orthorhombic InGa3N3Sb (Pmm2) by PBE → length of lattice vector a 3.263 angstrom, lattice parameter b 7.883 angstrom, lattice constant c 5.004 angstrom, density ρ 6.293 g/cm^3, average nearest-neighbour interatomic distance 2.135 angstrom, shortest bond length from Sb to its first coordination sphere 2.742 angstrom
orthorhombic CdIn (Cmmm) by PBE → length of lattice vector a 4.469 angstrom, lattice parameter b 14.17 angstrom, lattice constant c 4.807 angstrom, density ρ 7.435 g/cm^3, average nearest-neighbour interatomic distance 3.230 angstrom, closest interatomic contact involving indium 3.234 angstrom